Calculated properties

Within r2SCAN, Al-site S at the [11̄0] symmetric tilt Σ3 (112) grain boundary in CsCl-type RhAl (most favorable segregation site, 1 solute per 0.87 nm²) is found to have a nearest Rh neighbour distance from the S solute of 2.31 Å, a nearest Al neighbour distance from the S solute of 2.49 Å, a S solute charge from Bader analysis of -0.76 e and a Voronoi atomic volume of segregated S of 14.0 Å³.
Within r2SCAN, S on the Rh site at the coincidence interface between RhAl(110) and O-terminated α-quartz SiO₂(0001) (most stable solute position, Γ = 1/1.25 atoms/nm², 10:6 interface supercell, twisted by 0°, SiO₂ lattice strained 0.9% and -1.1%) (remark: an idealized interface, with no sites tried inside the SiO2; the partner has distorted) is found to have a nearest Rh neighbour distance from the S solute of 2.31 Å, a nearest Al neighbour distance from the S solute of 2.68 Å, a nearest O neighbour distance from the S solute of 3.07 Å, a S solute charge from Bader analysis of -0.58 e and a Voronoi atomic volume of segregated S of 16.8 Å³.